DFT results

[RPBE//r²SCAN+rVV10] MgCl2 bulk in R-3m, etch reaction MgCl2(s) + N2H4(g) → MgCl2(N2H4)(g) (remark: only r2SCAN+rVV10 has a lab check's verdict): energy change of the overall reaction per etched atom = 0.46 eV
[LDA] polar orthorhombic ZrO2 containing Si on 6.25% of cation sites and uncompensated V_O on 3.12% of O sites, stress-free, Zr30Si2O62 SQS supercell, one configuration (remark: not checked against measurements): cell parameter a = 5.200 Å, unit-cell dimension along the b axis = 4.995 Å, c lattice parameter = 5.000 Å
[rev-vdW-DF2] surface-bound CH3CHC on silicon-terminated C54-TiSi2(111): shortest interfacial C–Si bond, adsorbate C to surface Si = 1.85 Å, shortest interfacial C–Ti bond, adsorbate C to surface Ti = 2.26 Å, maximum C–C bond distance in the adsorbate = 1.50 Å, d(C–H) in the adsorbate = 1.10 Å
[r²SCAN+rVV10] t-phase ZrO2 (P42/nmc) with 18.8% Er (cation-site basis) and 4.69% compensating O vacancies (O-site basis), stress-free, Zr26Er6O61 SQS supercell, one configuration (remark: not checked against measurements; nearer to cubic than to tetragonal): bulk modulus K (VRH) = 188 GPa, shear modulus (Voigt–Reuss–Hill average) = 70 GPa
[HSE06] missing N atom near the interface of a SiO2 film on GaN(1-100), 1.8 Å from interface 2 on the GaN side, site with 4 Ga neighbors (remark: one site in one model; a metastable level; this method missed its lab check): thermodynamic charge-state transition energy (0/-1) from the valence band top of GaN = 3.13 eV, EC − Et (0/-1, GaN) = 0.08 eV, defect level (0/-1) above EV of a-SiO2 = 4.41 eV, trap level (0/-1) below EC of a-SiO2 = 3.07 eV
[r²SCAN] HfN in Fm-3m, cleavage on the (110) plane, cut between atomic planes 1.60 Å apart, with Hf and N outermost on both sides (remark: not checked against measurements; r2SCAN probably overstates the clean faces' magnetism): relaxed W_sep (1×1 cell, total for the two surfaces) = 5.50 J/m2, unrelaxed cleavage energy (total for both faces) = 6.00 J/m2, theoretical cohesive strength for rigid-block separation = 43.9 GPa, opening δ at σ_max = 0.55 Å, rigid W_sep per broken bond = 1.35 eV
[r²SCAN] amorphous InGaZnO_x (In/Ga/Zn molar ratio 1/1/4), Ga atom (bonded to 4 O; 3.79 Å from the defect) at an O vacancy (charge 0; the missing O was bonded to 1 In, 1 Ga and 2 Zn; nearest metals Ga at 1.6 Å, Zn at 1.7 Å, In at 2.4 Å, Zn at 2.6 Å and Zn at 3.3 Å) (remark: not checked against measurements; a learned potential made the glass; with the core hole its sign may differ): Ga 1s XPS binding energy shift (initial-state approximation) referenced to the mean of all Ga sites in the defect-free film = 0.37 eV, Ga 1s BE shift (initial state only, same atom, defective minus pristine) = -0.03 eV
[PBEsol on HSE06 geometries] hexagonal La2O3 in P-3m1, vacancy of O next to a vacancy of O, charge -3, spin 3/2, on the O site with 4 La at a mean 2.39 Å and the O site with 4 La at a mean 2.39 Å, about C2h symmetry, nucleus: O with 6 La at 2.66 to 2.77 Å, 2.77 Å from the atom with the most spin, mean of 2 alike (remark: the ground state is unsure): a_iso(¹⁷O) = -1.11 MHz, A_dip(¹⁷O) (A∥ = A_iso + 2A_dip) = -0.30 MHz, ¹⁷O quadrupole coupling constant = 0.48 MHz, spin density integrated over the atom's Voronoi cell = 0.021 electrons
[r²SCAN+rVV10] ruthenium cluster (6 atoms) on SiO2 (α-cristobalite, (101) surface, 4.9 NH2 per nm²), lowest-energy isomer identified, without surface reaction (remark: this method missed its lab check; may include a change of the surface itself; the surface is metastable, as it has a lower form): ΔE per atom relative to bulk metal = 2.92 eV, average binding energy per atom of the supported cluster, free-atom reference (positive = bound) = 3.75 eV, E_4 + E_2 − EN (adsorbed clusters, N the total number of atoms) = 4.40 eV
[LAK + Landauer transport] (107)[010] symmetric tilt grain boundary in C11b MoSi2 (remark: the same calculation in r2SCAN missed its lab check on pure metals' clean boundaries; sensitive to the cell, as the crystal has few channels): area-specific resistance = 11.8 fΩ m², mean electron reflection probability = 57.6 %, areal Landauer conductance = 0.04874 ×10¹⁵ S/m²
[r²SCAN+rVV10] polar orthorhombic (Pca2_1) ZrO2, Gd on 6.25% of cation sites, Si on 3.12% of cation sites, compensating O vacancies on 1.56% of O sites, unstressed, one Zr29Gd2SiO63 SQS, uniform polarization inversion, polar → tetragonal → reversed polar (remark: 4f levels left out): volume per cation site at the transition state = 34.21 Å3, theoretical bandgap (at the transition state) = 4.0 eV
[HSE06-D3(BJ)//r²SCAN+rVV10] GaF3(01-12) at its fivefold site, ligand transfer F* + TiCl4 → Cl* + TiFCl3, which hands Cl to a top Ga atom (originally bonded to 5 F), 2.01 nm² cell (remark: r2SCAN+rVV10 missed its lab check on barriers; no saddle was found; the ligand ends on another atom): intrinsic activation energy (relative to the adsorbed reactant) = 0.99 eV, overall activation barrier including product desorption (maximum energy increase from any state to a subsequent one) = 0.99 eV